First-principles data

Crystal & Space group & System & Method & Birefringence at a wavelength of 1550 nm & Shortest phase-matched second-harmonic wavelength [nm] \\
\hline
TlAlTe$_{2}$ & I$\bar{4}$2d & wavelength: 1550 & crystal optics for second-harmonic generation (r2SCAN+rVV10's bands, shifted to HSE06's gap) & 0.403 & 586 \\